According to rVV10, a neutral Sc vacancy defect in LaScPd6 (P4/mmm) (32-atom simulation cell) has a density of states within about 0.4 eV of the Fermi energy of 0.707 states/eV per atom.
According to HSE06, Sr2Zn4InAl3 (C222) has a density of states within about 0.4 eV of the Fermi energy of 0.326 states/eV per atom.
At the HISS level, the neutral O interstitial in Sc3Cu2Zn (P-3m1) (36-atom simulation cell) shows a density of states within about 0.4 eV of the Fermi energy of 0.472 states/eV per atom.
At the rev-vdW-DF2 level, β-Ti3Au (Pm-3n) shows a density of states within about 0.4 eV of the Fermi energy of 1.114 states/eV per atom.
According to vdW-DF3-opt2, Zr4C3O (Cmmm) has a density of states within about 0.4 eV of the Fermi energy of 0.264 states/eV per atom.
According to HSE06, a neutral Y vacancy defect (next to 3 S and 3 Se) in Y3SeS2 (P-3m1) (24-atom simulation cell) has a density of states within about 0.4 eV of the Fermi energy of 0.333 states/eV per atom.
According to HISS, a neutral Mg vacancy defect (next to 12 Mg) in Mg14ZnGa (P-6m2) (48-atom simulation cell) (remark: doubtful) has a density of states within about 0.4 eV of the Fermi energy of 0.299 states/eV per atom.
According to r2SCAN, V4Al5 (I4/mmm) has a density of states within about 0.4 eV of the Fermi energy of 0.650 states/eV per atom, a Voigt–Reuss–Hill shear modulus of 63.43 GPa, an isotropic Young's modulus in the Voigt–Reuss–Hill (VRH) scheme of 166.1 GPa, a C11 of 259.0 GPa, a C12 of 54.30 GPa and a C13 of 120.7 GPa.